Computed values

Crystal  Symmetry  System  Theory  Remark  Result
RuAu7  I4/mmm  -  r2SCAN  doubtful: it includes the strain energy of another functional's geometry  formation energy 0.21 eV/atom
Pt₂Cu₂Zn intermetallic  R3̄m  -  PBEsol  -  volume 13.4 Å³ per atom
uranium cobalt silicide UCo₅Si₃  P4/mmm  +1.5% (001) biaxial strain  PBEsol+SOC  -  electronic DOS in a window of about ±0.2 eV centered on the Fermi energy 1.503 states/eV per atom; largest atomic spin magnetic moment 1.165 μ_B; magnitude of the largest atomic orbital magnetic moment 2.063 μ_B
vanadium manganese carbide V₂Mn₂C₃  C2/m  -  r2SCAN  -  magnetic moment 0.80 μ_B/atom
Co₃Zn₄ intermetallic  R3̄m  -  PBEsol  -  magnetic moment 0.48 μ_B/atom
MnCo₂Ga₃ intermetallic  P4/mmm  -  MACE-MPA-0 (machine-learned potential)  -  bulk modulus B0 128 GPa
cadmium mercury magnesium telluride CdHg₃MgTe₅  R3m  -  MACE-MPA-0+D3(BJ) (machine-learned potential)  -  volume 34.9 Å³ per atom
barium praseodymium ruthenium oxide Ba₂PrRuO₆  P4/mmm  +1.5% axial strain in the [100] direction  PBEsol  -  volume 14.6 Å³ per atom